Simulation summary

Crystal  Space group  Case  Functional  Surface energy [J/m²]
Ga2Zn3IrNi6  P1  (02-1) facet, no spin  DFT (r2SCAN)  1.7